Calculated properties

r²SCAN with spin–orbit coupling predicts that thallium(III) fluoride [Pnma, #62] has a r2SCAN gap with the coupling of 2.00 eV. r²SCAN with spin–orbit coupling gives ZnCaSi2O6 [C2/c, #15] a r2SCAN gap with the coupling of 4.80 eV. r²SCAN with spin–orbit coupling predicts that Ge(IO3)4 [P-1] has a r2SCAN gap with the coupling of 3.34 eV. r²SCAN with spin–orbit coupling predicts that CaK2I2Br2 [Immm, #71] has a r2SCAN gap with the coupling of 3.47 eV. r²SCAN with spin–orbit coupling predicts that SnZrCa2O6 [R3, #146] has a r2SCAN gap with the coupling of 4.91 eV. r²SCAN with spin–orbit coupling predicts that C8H17NO8 [P-1, #2] has a r2SCAN gap with the coupling of 4.85 eV. r²SCAN with spin–orbit coupling predicts that ThPoO [P4/nmm] has a r2SCAN gap with the coupling of 0.20 eV. r²SCAN with spin–orbit coupling predicts that Rb3NaAu2Sb2 [Pm] has a r2SCAN gap with the coupling of 0.99 eV.